DFT results

Q: What does r²SCAN+SOC give for C3H5F5O2S [P2_1/c]?
A: The SOC-induced valence-band spin splitting is 0.00 meV, the linear spin-splitting coefficient for holes is 0.00 eV Å, the energy separation of the spin-split conduction bands is 0.00 meV and the coefficient α of the linear-in-k spin splitting in the conduction band is 0.00 eV Å.

Task: estimate the r²SCAN+SOC result for GeRuSe [Pmn2_1].
Answer: SOC-induced valence-band spin splitting 0.00 meV and energy separation of the spin-split conduction bands 53 meV

Q: What does r²SCAN+SOC give for C5H8N4OS [P2_1/c]?
A: The SOC-induced valence-band spin splitting is 0.00 meV, the linear spin-splitting coefficient for holes is 0.00 eV Å, the energy separation of the spin-split conduction bands is 0.00 meV and the coefficient α of the linear-in-k spin splitting in the conduction band is 0.00 eV Å.

Task: estimate the r²SCAN+SOC result for C11H23Cl2NSi2Ti [P-1].
Answer: SOC-induced valence-band spin splitting 0.00 meV, linear spin-splitting coefficient for holes 0.00 eV Å, energy separation of the spin-split conduction bands 0.00 meV and coefficient α of the linear-in-k spin splitting in the conduction band 0.00 eV Å

Task: estimate the r²SCAN+SOC result for Sr3Os2O10 [C2/m].
Answer: SOC-induced valence-band spin splitting 0.00 meV, linear spin-splitting coefficient for holes 0.00 eV Å, energy separation of the spin-split conduction bands 0.00 meV and coefficient α of the linear-in-k spin splitting in the conduction band 0.00 eV Å

Task: estimate the r²SCAN+SOC result for Y2Te3 (yttrium(III) telluride) [R-3m].
Answer: SOC-induced valence-band spin splitting 0.00 meV, linear spin-splitting coefficient for holes 0.00 eV Å, energy separation of the spin-split conduction bands 0.00 meV and coefficient α of the linear-in-k spin splitting in the conduction band 0.00 eV Å

Q: What does r²SCAN+SOC give for RbInH2 [Pnma]?
A: The SOC-induced valence-band spin splitting is 0.00 meV, the linear spin-splitting coefficient for holes is 0.00 eV Å, the energy separation of the spin-split conduction bands is 0.00 meV and the coefficient α of the linear-in-k spin splitting in the conduction band is 0.00 eV Å.

Task: estimate the r²SCAN+SOC result for RbCl4F [C2/c].
Answer: SOC-induced valence-band spin splitting 0.00 meV, linear spin-splitting coefficient for holes 0.00 eV Å, energy separation of the spin-split conduction bands 0.00 meV and coefficient α of the linear-in-k spin splitting in the conduction band 0.00 eV Å

Q: What does r²SCAN+SOC give for BaSrNi2O6 [P-6m2]?
A: The SOC-induced valence-band spin splitting is 0.00 meV and the energy separation of the spin-split conduction bands is 2 meV.

Q: What does r²SCAN+SOC give for C16H14INO [P21]?
A: The SOC-induced valence-band spin splitting is 14 meV, the linear spin-splitting coefficient for holes is 0.08 eV Å and the energy separation of the spin-split conduction bands is 0.00 meV.

Q: What does r²SCAN+SOC give for orthorhombic sodium hydroxide?
A: The SOC-induced valence-band spin splitting is 0.00 meV, the linear spin-splitting coefficient for holes is 0.00 eV Å, the energy separation of the spin-split conduction bands is 0.00 meV and the coefficient α of the linear-in-k spin splitting in the conduction band is 0.00 eV Å.

Q: What does r²SCAN+SOC give for Li2CaTa2O7 [Pnma]?
A: The SOC-induced valence-band spin splitting is 0.00 meV, the linear spin-splitting coefficient for holes is 0.00 eV Å, the energy separation of the spin-split conduction bands is 0.00 meV and the coefficient α of the linear-in-k spin splitting in the conduction band is 0.00 eV Å.

Q: What does r²SCAN+SOC give for C5H3N3 [P2_12_12_1]?
A: The SOC-induced valence-band spin splitting is 0.00 meV and the energy separation of the spin-split conduction bands is 0.00 meV.

Task: estimate the r²SCAN+SOC result for Cs3VO(CO3)(O2)2 [Cm].
Answer: SOC-induced valence-band spin splitting 6 meV and energy separation of the spin-split conduction bands 0.00 meV

Q: What does r²SCAN+SOC give for BaTeF [C2/m]?
A: The SOC-induced valence-band spin splitting is 0.00 meV, the linear spin-splitting coefficient for holes is 0.00 eV Å, the energy separation of the spin-split conduction bands is 0.00 meV and the coefficient α of the linear-in-k spin splitting in the conduction band is 0.00 eV Å.

Task: estimate the r²SCAN+SOC result for AgAl2Te3I [Cm].
Answer: SOC-induced valence-band spin splitting 26 meV, linear spin-splitting coefficient for holes 0.63 eV Å, energy separation of the spin-split conduction bands 12 meV and coefficient α of the linear-in-k spin splitting in the conduction band 0.51 eV Å

Task: estimate the r²SCAN+SOC result for LaAu(CO3)2 [C2/c].
Answer: SOC-induced valence-band spin splitting 0.00 meV, linear spin-splitting coefficient for holes 0.00 eV Å, energy separation of the spin-split conduction bands 0.00 meV and coefficient α of the linear-in-k spin splitting in the conduction band 0.00 eV Å

Q: What does r²SCAN+SOC give for BaIn2Si3O10 [P2_1/m]?
A: The SOC-induced valence-band spin splitting is 0.00 meV, the linear spin-splitting coefficient for holes is 0.00 eV Å, the energy separation of the spin-split conduction bands is 0.00 meV and the coefficient α of the linear-in-k spin splitting in the conduction band is 0.00 eV Å.

Task: estimate the r²SCAN+SOC result for Ba3WO6 [P-1].
Answer: SOC-induced valence-band spin splitting 0.00 meV, linear spin-splitting coefficient for holes 0.00 eV Å, energy separation of the spin-split conduction bands 0.00 meV and coefficient α of the linear-in-k spin splitting in the conduction band 0.00 eV Å

Task: estimate the r²SCAN+SOC result for KBeGaBr4 [P2_1/m].
Answer: SOC-induced valence-band spin splitting 0.00 meV, linear spin-splitting coefficient for holes 0.00 eV Å, energy separation of the spin-split conduction bands 0.00 meV and coefficient α of the linear-in-k spin splitting in the conduction band 0.00 eV Å

Q: What does r²SCAN+SOC give for YO (yttrium monoxide) [P-3m1]?
A: The SOC-induced valence-band spin splitting is 0.00 meV, the linear spin-splitting coefficient for holes is 0.00 eV Å, the energy separation of the spin-split conduction bands is 0.00 meV and the coefficient α of the linear-in-k spin splitting in the conduction band is 0.00 eV Å.

Task: estimate the r²SCAN+SOC result for Sb(HF2)F4 [C2/m].
Answer: SOC-induced valence-band spin splitting 0.00 meV, linear spin-splitting coefficient for holes 0.00 eV Å, energy separation of the spin-split conduction bands 0.00 meV and coefficient α of the linear-in-k spin splitting in the conduction band 0.00 eV Å

Q: What does r²SCAN+SOC give for Rb4Y3ScS8 [R-3m]?
A: The SOC-induced valence-band spin splitting is 0.00 meV, the linear spin-splitting coefficient for holes is 0.00 eV Å, the energy separation of the spin-split conduction bands is 0.00 meV and the coefficient α of the linear-in-k spin splitting in the conduction band is 0.00 eV Å.

Q: What does r²SCAN+SOC give for TlScI4 [C2/m]?
A: The SOC-induced valence-band spin splitting is 0.00 meV, the linear spin-splitting coefficient for holes is 0.00 eV Å, the energy separation of the spin-split conduction bands is 0.00 meV and the coefficient α of the linear-in-k spin splitting in the conduction band is 0.00 eV Å.